Simulation summary

Q: What does HSE06 give for Ca3SiO [Pnma, orthorhombic]?
A: The formation enthalpy is -1.50 eV/atom.

Task: estimate the r2SCAN result for Fe8Co3Ni [P-3m1, trigonal].
Answer: volume per atom 11.5 Å3/atom

Q: What does r2SCAN+rVV10 give for InSb3O6 [I-42m]?
A: The volume per atom is 15.1 Å3/atom.

Task: estimate the r2SCAN result for Ca2Lu3Zn2N5 [I4/mmm, tetragonal].
Answer: mean imaginary relative permittivity ε″ due to interband transitions in the 800–2500 nm range 7.8, volume-normalized absorption cross-section of a small spherical particle in water, averaged over λ = 700–1350 nm 17.4 μm² per μm³ and volume-normalized absorption cross-section of a small spherical particle in water, averaged over λ = 400–700 nm 13.5 μm² per μm³

Q: What does r2SCAN give for distrontium germanide [Fm-3m, cubic]?
A: The density is 3.68 g/cm3, the E_compound − E_competing phases is 7 meV atom⁻¹ and the cohesive energy E_c is 3.13 eV/atom.

Task: estimate the linear response in LDA result for B1 indium phosphide.
Answer: highest Stoner factor 0.38

Q: What does r2SCAN give for CuAlSeS [I212121, orthorhombic]?
A: The r2SCAN high-frequency relative permittivity is 6.47.

Q: What does r2SCAN give for the (131) surface plane of Sc6GeSe5 [C2/m, monoclinic]?
A: The electron work function is 3.09 eV.

Q: What does r2SCAN give for the (0001) surface plane of Sc2TiB4S [P-6m2, hexagonal]?
A: The surface formation energy is 1.66 J m⁻².

Task: estimate the r2SCAN+rVV10 result for the (02-21) surface plane of TlHg3Cd3SnAs3Se12 [R3, rhombohedral].
Answer: surface formation energy 0.42 J m⁻²

Q: What does r2SCANh give for chalcopyrite magnesium silicon nitride?
A: The formation enthalpy is -1.35 eV/atom.

Task: estimate the HSE06+D3 result for Li2VTe2 [R-3m, rhombohedral].
Answer: calculated bandgap 2.52 eV

Task: estimate the r2SCAN, for the best-conducting or the mean polarisation result for Ga7N6 [R3m, rhombohedral].
Answer: photon energy at which the imaginary part of the interband dielectric function reaches 1 (highest-conductivity polarization or polarization average) 1.19 eV and energy of the first plasmon for the polarisation of highest conductivity or averaged over polarisations 1.20 eV

Q: What does r2SCAN give for SiC3 [P63mc, hexagonal] (remark: without LO-TO splitting)?
A: The ω_max(Γ) is 2264 cm^-1.

Q: What does r2SCAN+U give for Na6Fe3(PO4)4 [P-1, triclinic]?
A: The density is 3.46 g/cm3 and the E_compound − E_competing phases is 28 meV atom⁻¹.

Q: What does r2SCAN, without spin-orbit coupling, over all directions give for K2SnSi3O9·H2O [P212121, orthorhombic]?
A: The average electron effective mass is 0.51 m_0.

Q: What does r2SCAN give for MnIn [P4/mmm, tetragonal]?
A: The formation enthalpy is -0.03 eV/atom.

Q: What does HSE06 give for Sr2Pb [Pnma, orthorhombic]?
A: The calculated bandgap is 0.22 eV.

Task: estimate the DD-r2SCANH with spin-orbit coupling result for niobium oxytrifluoride [Cc, monoclinic].
Answer: calculated bandgap 7.80 eV

Q: What does r2SCAN give for Sr4V3O10 [I4/mmm, tetragonal]?
A: The volume per atom is 12.1 Å3/atom.

Task: estimate the r2SCAN+rVV10 result for PrNdTe2 [P-3m1, trigonal].
Answer: width of the hyperbolic energy window 0.00 eV, CIELAB chroma C*_ab 16, lightness L* 56, a* (redness/greenness) 16, b* value 2 and lowest plasma energy E_p over electric-field directions 3.03 eV

Q: What does r2SCAN give for the (111) surface of GdCo2 [Fd-3m]?
A: The electron work function is 2.56 eV.

Task: estimate the r2SCAN result for RbTe2O6 [Fd-3m, cubic].
Answer: B_0 118 GPa

Q: What does r2SCAN give for K2Ta2O5 [P42/mmc, tetragonal]?
A: The net spin moment is 0.00 μB/atom.